Calculated properties

At the HISS level, Ge on Si's site next to a vacancy of C in 4H-SiC (P63mc) (on the hexagonal site of Si and the quasi-cubic site of C, net spin 0 μB at charge +2 and 1 μB at charge +1) (remark: the carrier changes its orbital on the way; such barriers missed their lab check, and real ones can be far lower) shows a ΔEb for e⁻ capture (Marcus), initial charge state +2 of 0.47 eV, a classical barrier for hole capture at charge state +1 (configuration-coordinate diagram) of 0.71 eV and a nonradiative hole capture barrier in the Marcus approximation, charge state +1 before capture of 0.82 eV. At the DFT (r2SCAN) level, a pair made of a magnesium atom occupying a hafnium lattice site and interstitial hydrogen in ordered Hf0.5Zr0.5O2 (No. 7) (net spin 1 μB at charge 0 and 0 μB at charge -1, in a metastable form at charge 0) (remark: one charge is never the lowest (negative U); from an extrapolated curve; such barriers missed their lab check, and real ones can be far lower) shows a ΔEb for e⁻ capture (Marcus), initial charge state 0 of 2.01 eV. According to DD-r2SCAN, a cadmium atom occupying a titanium lattice site in tetragonal STO (net spin 1 μB at charge +1 and 0 μB at charge 0, in a metastable form at charge 0) (remark: depends on the cell's size; may include a distortion of the host itself; from an extrapolated curve; such barriers missed their lab check, and real ones can be far lower) has a ΔEb for e⁻ capture (Marcus), initial charge state +1 of 0.47 eV, a classical barrier for hole capture at charge state 0 (configuration-coordinate diagram) of 0.08 eV and a nonradiative hole capture barrier in the Marcus approximation, charge state 0 before capture of 0.10 eV. At the DFT (r2SCAN) level, a pair made of a phosphorus atom occupying a silicon lattice site and interstitial oxygen in alpha-quartz silicon dioxide (No. 154) (net spin 1 μB at charge 0 and 0 μB at charge -1, in a metastable form at charge 0) (remark: one vibration describes it poorly; from an extrapolated curve; such barriers missed their lab check, and real ones can be far lower) shows a ΔEb for e⁻ capture (Marcus), initial charge state 0 of 0.81 eV, a classical barrier for hole capture at charge state -1 (configuration-coordinate diagram) of 0.06 eV and a nonradiative hole capture barrier in the Marcus approximation, charge state -1 before capture of 0.00 eV. According to DFT (r2SCAN), a hafnium atom occupying a gallium lattice site in cubic gallium(III) phosphide (net spin 0 μB at charge +1 and 1 μB at charge 0) (remark: such barriers missed their lab check, and real ones can be far lower) has a ΔEb for e⁻ capture (Marcus), initial charge state +1 of 0.74 eV. At the DFT (r2SCAN) level, a molybdenum atom occupying a titanium lattice site in rutile (titania) (net spin 0 μB at charge +2 and 1 μB at charge +1) (remark: depends on the cell's size; the host also self-traps holes; from an extrapolated curve; such barriers missed their lab check, and real ones can be far lower) shows a nonradiative hole capture barrier in the Marcus approximation, charge state +1 before capture of 0.20 eV. At the DD-r2SCAN level, a pair made of a carbon atom occupying a silicon lattice site and a nitrogen-site vacancy in β-silicon nitride (No. 176) (on the N site with 3 Si neighbours at a mean 1.74 Å, net spin 1 μB at charge 0 and 0 μB at charge -1, in a metastable form at charge 0) (remark: such barriers missed their lab check, and real ones can be far lower) shows a nonradiative hole capture barrier in the Marcus approximation, charge state -1 before capture of 2.04 eV. At the hybrid DFT (HSE06) level, a pair made of interstitial hydrogen and interstitial oxygen in c-indium(III) oxide (net spin 0 μB at charge +1 and 1 μB at charge 0, in a metastable form at charge +1) (remark: a lower electronic state was found; one charge is never the lowest (negative U); one vibration describes it poorly; from an extrapolated curve; such barriers missed their lab check, and real ones can be far lower) shows a ΔEb for e⁻ capture (Marcus), initial charge state +1 of 0.44 eV. According to hybrid DFT (HSE06), a titanium atom occupying a magnesium lattice site in rock salt magnesia (net spin 1 μB at charge +1 and 2 μB at charge 0) (remark: the carrier changes its orbital on the way; such barriers missed their lab check, and real ones can be far lower) has a ΔEb for e⁻ capture (Marcus), initial charge state +1 of 0.01 eV. At the HISS level, Ag on Al's site in wurtzite AlN (P63mc) (net spin 1 μB at charge -1 and 0 μB at charge -2) (remark: such barriers missed their lab check, and real ones can be far lower) shows a nonradiative hole capture barrier in the Marcus approximation, charge state -2 before capture of 1.44 eV. According to DD-r2SCAN, W on Al's site in alpha-Al2O3 (R-3c) (net spin 1 μB at charge +2 and 2 μB at charge +1) (remark: a lower state was found; such barriers missed their lab check, and real ones can be far lower) has a nonradiative hole capture barrier in the Marcus approximation, charge state +1 before capture of 1.44 eV. According to DFT (r2SCAN), a pair made of substitutional nitrogen and interstitial nickel in diamond cubic silicon (No. 227) (net spin 0 μB at charge +1 and 1 μB at charge 0, in a metastable form at charge 0) (remark: other motions may carry the capture; such barriers missed their lab check, and real ones can be far lower) has a ΔEb for e⁻ capture (Marcus), initial charge state +1 of 0.23 eV. According to DFT (r2SCAN), interstitial Ta in wurtzite GaN (P63mc) (net spin 1 μB at charge +2 and 0 μB at charge +1, in a metastable form at charge +2) (remark: the same atoms are lower as another defect; other motions may carry the capture; the carrier changes its orbital on the way; such barriers missed their lab check, and real ones can be far lower) has a nonradiative hole capture barrier in the Marcus approximation, charge state +1 before capture of 0.17 eV. At the hybrid DFT (HSE06) level, N on O's site next to Si on Ga's site in InGaZnO4 (P2/m) (with its cations ordered, on the O site with 2 Ga + 2 Zn neighbours at a mean 2.03 Å, net spin 1 μB at charge +3 and 0 μB at charge +2) (remark: the pair isn't bound at some charges; from an extrapolated curve; such barriers missed their lab check, and real ones can be far lower) shows a ΔEb for e⁻ capture (Marcus), initial charge state +3 of 0.08 eV and a nonradiative hole capture barrier in the Marcus approximation, charge state +2 before capture of 0.14 eV. According to DFT (r2SCAN), Si on Hf's site next to interstitial H in monoclinic HfO2 (P21/c) (net spin 0 μB at charge +1 and 1 μB at charge 0) (remark: one charge is never the lowest (negative U); one vibration describes it poorly; the host also self-traps holes; from an extrapolated curve; such barriers missed their lab check, and real ones can be far lower) has a nonradiative hole capture barrier in the Marcus approximation, charge state 0 before capture of 0.16 eV. At the DD-r2SCAN level, an iron atom occupying a tin lattice site in rutile stannic oxide (net spin 3 μB at charge +1 and 4 μB at charge 0) (remark: such barriers missed their lab check, and real ones can be far lower) shows a ΔEb for e⁻ capture (Marcus), initial charge state +1 of 1.68 eV and a nonradiative hole capture barrier in the Marcus approximation, charge state 0 before capture of 0.00 eV.